DFT results

hydroxylated α-Al2O3(0001), with 15.3 bridging OH per nm², surface O atom (bonded to H and 2 Al, and to Ti of the adsorbate; donating 2 H bonds to O; level with the adsorbate-free surface's top heavy atom; one of 3 alike) beside intact adsorbed TiCl4, coverage 0.73 per nm² | PBEsol ΔSCF on r2SCAN+rVV10 geometries (remark: its lab check passed, but had no case like this) | oxygen 1s ionisation energy referred to the adsorbate-free surface's vacuum level after calibration against a single measured line: 535.92 eV | O 1s BE shift from the substrate signal: 1.58 eV
CoSi2 (Fm-3m), free-standing 3.01 nm thick (110) film, 16 atomic layers, 300 K, current along [1-10] | RPBE on rescaled r2SCAN geometries (remark: not checked against measurements) | ballistic-limit G/W (chemical potential shift Δμ = -0.2 eV): 30.0 G₀/nm | ballistic-limit G/W (chemical potential shift Δμ = -0.1 eV): 28.0 G₀/nm | ballistic-limit G/W (chemical potential shift Δμ = +0.1 eV): 25.7 G₀/nm | ballistic-limit G/W (chemical potential shift Δμ = +0.2 eV): 24.0 G₀/nm